{"compound": "freestanding HfO2 thin film with (111) orientation and 5 cation layers derived from the R3 bulk structure", "system": "indexed on a 5.1 × 5.1 × 5.1 Å cell, with 2 H2O taken up on each face per 44 Å² cell, faces named by its polarization as cut", "method": "r2SCAN+rVV10", "remark": "not checked against measurements; the film left that phase as it relaxed, and what it became depends on the search; sensitive to the arrangement of H", "vacuum level difference between the polar faces (positive minus negative) [eV]": 0.00}
{"compound": "slab model of the orthorhombic Pca21 Hf0.5Zr0.5O2 (001) surface (free-standing, 6 cation layers)", "system": "polar axis c, Hf and Zr in alternate planes, 1×2 cell, with 2 × (OH⁻ added on the positive face and H⁺ added on the negative face) per 53 Å² cell", "method": "r2SCAN on r2SCAN+rVV10 geometries", "remark": "not checked against measurements; sensitive to the arrangement of H", "vacuum level difference between the polar faces (positive minus negative) [eV]": 0.95}
{"compound": "slab model of the orthorhombic Pca21 ZrO2 (101) surface (free-standing, 8 cation layers)", "system": "polar axis c, with 3 × (O replaced by 2 F) on each face per 37 Å² cell", "method": "r2SCAN+rVV10", "remark": "not checked against measurements; it may have no barrier to the lower form; only metastable", "vacuum level difference between the polar faces (positive minus negative) [eV]": -1.05, "change in ionization potential relative to the bare film (from the bulk VBM, averaged over both surfaces) [eV]": 2.58}